* tBuCOOH adsorbed on Mo(110), with half a layer of O in threefold hollows (2×1), coverage 0.89 per nm², intact: rev-vdW-DF2 min. d(O–Mo), adsorbate O to surface Mo 2.23 Å